Computed values

Ge-doped t-Hf0.5Zr0.5O2 (P42/nmc) with 6.25% cation substitution and 1.56% of O sites vacant, the vacancies left uncompensated, fully relaxed, single Hf15Zr15Ge2O63 SQS
functional: DFT-PBEsol
remark: not checked against measurements; the tetragonal cell is distorted, and is tetragonal only on average
pseudocubic short-axis length: 5.057 Å
pseudocubic lattice parameter b_pc, with a_pc ≤ b_pc ≤ c_pc: 5.058 Å
longest pseudocubic lattice constant: 5.178 Å

antipolar o-HfO2 (Pbca) with Ce substituted at 6.25% of the cation sites, film constrained in plane to the (001) net of the polar phase, biaxially strained by +2%, own lowest-energy orientation, alloy modeled by one Hf30Ce2O64 SQS
functional: DFT (LDA)
remark: not checked against measurements
pseudocubic short-axis length: 4.900 Å
pseudocubic lattice parameter b_pc, with a_pc ≤ b_pc ≤ c_pc: 5.106 Å
longest pseudocubic lattice constant: 5.304 Å